DFT results

compound, space group, functional, remark, result
MgIn2Ga, P4/mmm, DFT-r2SCAN, -, average Bader volume of Mg 7.7 Å^3; average Bader volume of In 28.0 Å^3; average Bader volume of Ga 25.2 Å^3
intermetallic Sc3Rh4Cu, R-3m, DFT-r2SCAN, -, imaginary part of the interband dielectric function at 3 eV 12; imaginary part of the interband dielectric function at 5 eV 15
BiMnVO5, P-1, r2SCAN+U, -, second-order elastic constant C11 101 GPa; second-order elastic constant C12 34.0 GPa; second-order elastic constant C13 33.2 GPa; second-order elastic constant C22 112 GPa; second-order elastic constant C23 30.2 GPa; second-order elastic constant C33 106 GPa
cesium silver vanadium selenide (CsAg2VSe4), Ama2, r2SCAN+rVV10, -, calculated bandgap energy 0.9 eV
calcium gold gallium germanide (Ca3AuGa3Ge2), P-62m, DFT-r2SCAN, -, EFG V_zz (Ca) -0.86 ×10²¹ V/m²; EFG asymmetry (Ca) 0.56; modulus of the calcium nuclear quadrupole coupling e²Qq/h 0.846 MHz; highest-frequency Ca NQR line 0.175 MHz; EFG V_zz (Ga) -4.60 ×10²¹ V/m²; EFG asymmetry (Ga) 0.16
Cs2Pb2ICl5, Amm2, r2SCAN+rVV10, -, valence-band separation E_v1 − E_v2 1.09 eV
BiS2, C2/m, r2SCAN shifted to the HSE06 gap + SOC, -, refractive index n (λ → ∞) 3.16; ε_inf 9.99; refractive index at a wavelength of 589 nm 3.58; zero-frequency electronic birefringence Δn(0) 0.411; birefringence value (Δn) at λ = 589 nm 0.451; absorption threshold for vertical transitions at α = 1 μm⁻¹ 1.65 eV
intermetallic Co2Pt9Zn, P4/mmm, DFT-r2SCAN, "metallic, and in good metals electrons carry most of the heat", K/G 2.70; longitudinal wave speed c_L 4.42 km/s; transverse acoustic velocity 2.20 km/s; average speed of sound 2.47 km/s; θ_D 301 K; lower limit of lattice thermal conductivity 0.82 W/m·K
Ba2Pd6Bi, C2/m, DFT-r2SCAN, -, reflectance at 450 nm 42 %; reflectance at 550 nm 44 %; reflectance at 633 nm 51 %; reflectance at 650 nm 51 %
Dy(OH)2Cl, P2_1/m, r2SCAN+rVV10, -, Dy 5d orbital occupancy per atom 1.2; centroid of the occupied Dy 5d PDOS (E_VBM = 0) -2.82 eV; O 2p orbital occupancy per atom 4.9; centroid of the occupied O 2p PDOS (E_VBM = 0) -2.77 eV; H 1s orbital occupancy per atom 0.3; centroid of the occupied H 1s PDOS (E_VBM = 0) -5.51 eV
Na2SiO2(OH)2·5H2O, P21, r2SCAN+rVV10, -, hydrostatic pressure coefficient of the energy gap 137 meV/GPa; calculated band gap volume deformation potential -5.19 eV; calculated hydrostatic deformation potential of the lowest direct gap (dE/d ln V) -5.21 eV; incompressibility K 37.8 GPa
intermetallic LaPdAl, Pbcm, DFT-r2SCAN, -, PDOS(E_F) of lanthanum 5d orbitals per eV per atom of La 1.12; PDOS(E_F) of lanthanum 4f orbitals per eV per atom of La 0.11; PDOS(E_F) of palladium 4d orbitals per eV per atom of Pd 0.22; PDOS(E_F) of aluminum 3p orbitals per eV per atom of Al 0.49
Mg2SbSe, R-3m, DFT-r2SCAN, -, intraband plasma frequency 4.66 eV; RMS Fermi velocity 8.49 ×10⁵ m/s; figure of merit ρ_0λ 20.8 ×10⁻¹⁶ Ω m²; smallest intraband plasma frequency 0.57 eV; maximum plasma energy ħω_p 5.69 eV; ρ × λ (best axis) 14.0 ×10⁻¹⁶ Ω m²
Mg5NbRh6, Cmmm, DFT-r2SCAN, -, worst-axis ρ_0λ 14.7 ×10⁻¹⁶ Ω m²
Ba5Re3O15Br, P63cm, DFT-r2SCAN, -, hydrostatic pressure coefficient of the energy gap 14.6 meV/GPa; calculated band gap volume deformation potential -0.85 eV; calculated hydrostatic deformation potential of the lowest direct gap (dE/d ln V) -0.75 eV; incompressibility K 58.3 GPa
Rb2SbO(OH)5, P-1, DFT-r2SCAN, -, d_NN(O–H) 0.97 angstrom; d_NN(Sb–O) 1.90 angstrom; d_NN(Rb–O) 2.77 angstrom
intermetallic Sc5PdGa2, I4/mcm, DFT-r2SCAN, -, absorption cross section per unit volume of a small sphere in water from 400 to 700 nm 25 μm²/μm³; absorption cross section per unit volume of a small sphere in water from 700 to 1350 nm 5.2 μm²/μm³
Ag2Sb2S5, P-1, DFT-r2SCAN, -, second-order elastic constant C24 8.1 GPa; second-order elastic constant C25 -0.2 GPa; second-order elastic constant C26 -11.5 GPa; second-order elastic constant C34 15.8 GPa; second-order elastic constant C35 -7.7 GPa; second-order elastic constant C36 -4.3 GPa
La(SeH)2Cl, P21/m, DFT-r2SCAN, -, EFG V_zz (La) 3.50 ×10²¹ V/m²; EFG asymmetry (La) 0.66; modulus of the lanthanum nuclear quadrupole coupling e²Qq/h 17.4 MHz; highest-frequency La NQR line 3.56 MHz; EFG V_zz (Cl) -4.01 ×10²¹ V/m²; EFG asymmetry (Cl) 0.46
lanthanum yttrium scandium selenide (La3Y3ScSe8), R-3m, r2SCAN+rVV10, "metallic, and in good metals electrons carry most of the heat", K/G 1.84; longitudinal wave speed c_L 4.67 km/s; transverse acoustic velocity 2.62 km/s; average speed of sound 2.92 km/s; θ_D 290 K; lower limit of lattice thermal conductivity 0.62 W/m·K
lithium copper protactinium selenide (LiCuPa2Se6), P1, r2SCAN+rVV10, -, E_form -1.2 eV atom⁻¹
sodium neptunium fluoride (NaNp2F8), C2/m, r2SCAN+U, -, Np atomic magnetic moment μ(Np) 3.01 Bohr magnetons
gallium vanadium oxide (GaVO4), Pnc2, DFT-r2SCAN, -, calculated direct gap E_g^dir 2.37 eV
intermetallic V2Ni9Rh, P4/mmm, DFT-r2SCAN, -, intraband plasma frequency 2.18 eV; RMS Fermi velocity 1.77 ×10⁵ m/s; figure of merit ρ_0λ 20.4 ×10⁻¹⁶ Ω m²; smallest intraband plasma frequency 1.35 eV; maximum plasma energy ħω_p 2.50 eV; ρ × λ (best axis) 15.5 ×10⁻¹⁶ Ω m²
RaSrInSbO6, F-43m, DFT-r2SCAN, -, conduction-band effective mass 0.21 m0
zinc chromium plutonium oxide (ZnCrPuO6), P-31c, r2SCAN+U, -, EFG V_zz (Zn) 0.074 ×10²¹ V/m²; EFG asymmetry (Zn) 0.00; modulus of the zinc nuclear quadrupole coupling e²Qq/h 0.218 MHz; highest-frequency Zn NQR line 0.065 MHz; EFG V_zz (Cr) -0.052 ×10²¹ V/m²; EFG asymmetry (Cr) 0.00
Mn7W(PO4)12, P1, r2SCAN+U, -, O 2p orbital occupancy per atom 5.0; O 2p-band center vs. E_F (occupied states) -3.04 eV
barium neodymium ruthenium oxide (Ba2NdRuO6), C2/m, DFT-r2SCAN, -, largest sphere-integrated spin magnetic moment (4f moments omitted) 1.60 Bohr magnetons
intermetallic SrIr2Zn, R-3m, DFT-r2SCAN, -, imaginary part of the interband dielectric function at 3 eV 9.8; imaginary part of the interband dielectric function at 5 eV 5.7
Sc2Cu2Sb, P4/mbm, DFT-r2SCAN, -, average Bader volume of Sc 11.8 Å^3; average Bader volume of Cu 19.0 Å^3; average Bader volume of Sb 28.9 Å^3
intermetallic NbRuGa, P6_3/mmc, DFT-r2SCAN, -, imaginary part of the interband dielectric function at 0.5 eV 59; imaginary part of the interband dielectric function at 0.75 eV 39; imaginary part of the interband dielectric function at 1 eV 38; imaginary part of the interband dielectric function at 1.25 eV 44; imaginary part of the interband dielectric function at 1.5 eV 37; imaginary part of the interband dielectric function at 2 eV 26
rubidium tin telluride (Rb2Sn2Te3), C2/c, r2SCAN+rVV10, -, d_NN(Sn–Te) 2.87 angstrom; d_NN(Rb–Te) 3.68 angstrom